CsNa2BiBr6 [R3] by PET-MAD-S 1.6 (machine-learned potential) (remark: without LO-TO splitting) => top zone-centre optical mode 170 cm^-1
VNbWC3 [I4mm], +1.5% axial strain along [100] at fixed cross-section by PET-MAD-S 1.6 (machine-learned potential) => ΔE vs. the undeformed cell 3.213 meV atom⁻¹, stress along the uniaxial loading direction (positive for tension) 6.585 GPa
Co3NiSi8 [Pm-3m], ε_biax = +3% in the (110) plane by DFT (PBEsol) => EPC constant λ 0.353, mean free path le of conduction electrons at 300 K 11.50 nm
NbCr2C2N [Amm2], on the lattice of NbW2C2N by DFT (r2SCAN) => electronic DOS in a window of about ±0.2 eV centered on the Fermi energy 0.303 states/eV per atom
SrO [P63/mmc], on the lattice of BaO by M06-SX => calculated lowest direct band-gap energy E_dir 3.155 eV [observed: unstrained SrO (NaCl structure, Fm-3m): smallest direct gap 5.79 eV (2 K, at X)]
MgBeSi2As4 [I-4] by rMS-RPBEl => calculated band gap 1.45 eV
TiNiGe [Pnma] by vdW-DF2 (remark: without LO-TO splitting) => top zone-centre optical mode 270 cm^-1
NaAgCdPbO4 [I-4] by DFT (r2SCAN) => lowest zone-centre optic mode frequency (negative when imaginary) 36.70 cm^-1
GaAlB3N5 [R3m], at 5 GPa by DFT (PBEsol) (remark: without LO-TO splitting) => top zone-centre optical mode 1235 cm^-1
Rb2AuInBr4 [P2/m] by WC => calculated band gap 2.42 eV
LiIrTe2 [P-3m1] by DFT (LDA) => formation enthalpy -0.53 eV atom⁻¹
CsAgC2 [P4/mmm] by GW (G0W0@HSE06) => calculated lowest direct band-gap energy E_dir 4.589 eV
InGa3P3Bi [R3m] by PET-OMAD-S (machine-learned potential) => average volume per atom 24.0 A^3/atom
TlCoF6 [R-3] by DFT (r2SCAN) => largest single-site spin moment (m_max) 3.192 μ_B
Ta5Mo [Cmmm] by EAM (force field) => bulk modulus 200 GPa
NbV3Au3 [P6mm] by PET-OMat-S (machine-learned potential) (remark: not the ground state; doubtful: the cell and its end members may not have kept one structure) => alloy formation enthalpy from the P6/mmm parent compounds Nb4Au3 and V4Au3 37.38 meV atom⁻¹
ordered Ge0.75Sn0.25 [P-4m2] by optB88-vdW => average volume per atom 27.3 A^3/atom
TaCo4Al5 [P4/mmm] by SevenNet-0 (machine-learned potential) => lowest zone-centre optic mode frequency (negative when imaginary) 64.82 cm^-1
Na3Ba2CaP2As [Amm2] by hybrid DFT (HSE06) => calculated band gap 1.87 eV
SnGe3C2 [Cm], at 2 GPa by DFT (LDA) => electronic DOS in a window of about ±0.2 eV centered on the Fermi energy 0.245 states/eV per atom
NaKPdH2 [I4mm] by DFT (r2SCAN) (remark: doubtful) => c-axis lattice parameter 12.57 angstrom
In5GaAs2Sb4 [C2] by SOGGA => lowest zone-centre optic mode frequency (negative when imaginary) 38.52 cm^-1
ZrMoN [P4/nmm], +1% axial strain along [110] at fixed cross-section by DFT (LDA) => electronic DOS in a window of about ±0.2 eV centered on the Fermi energy 0.433 states/eV per atom
RhPt3Zn4 [P4/mmm], +1.5% shear, axes [100] and [001] by hybrid DFT (HSE06) => electronic DOS in a window of about ±0.2 eV centered on the Fermi energy 0.135 states/eV per atom, ΔE vs. the undeformed cell 1.109 meV atom⁻¹, shear stress component 1.666 GPa